Calculated properties

## InGaZnO₄ in the amorphous state, Ga atom (bonded to 5 O; 3.60 Å from the defect) at an O vacancy holding one H (charge -1; as H on metal; the missing O was bonded to 2 In and 2 Zn; nearest metals Zn at 1.6 Å, Zn at 2.2 Å, In at 2.3 Å, In at 2.6 Å and Zn at 3.1 Å)
r2SCAN results
remark: such values missed their lab check; a learned potential made the glass; it may ionize in a larger cell; metals trap two of the electrons, and in HSE06 such forms are almost never as stable as charge +1; includes a lasting rearrangement of the glass
⁷¹Ga quadrupole coupling C_Q (eQV_zz/h): 13.9 MHz
EFG tensor asymmetry: 0.54